| formula | functional | remark | vacancy-mediated migration barrier of substitutional In on Cu sites along [001], as an In–vacancy pair [eV] | vacancy-mediated migration barrier of substitutional In on Cu sites along [1-30], as an In–vacancy pair [eV] | E_m^[001] (In interstitial/interstitialcy) [eV] | E_m^[1-30] (In interstitial/interstitialcy) [eV] |
|---|---|---|---|---|---|---|
| grain boundary diffusion of In along the Σ5 (310)[001] symmetric tilt grain boundary in fcc Cu | RPBE | the same calculation in r2SCAN missed its lab check | 1.26 | 1.28 | 1.13 | 1.23 |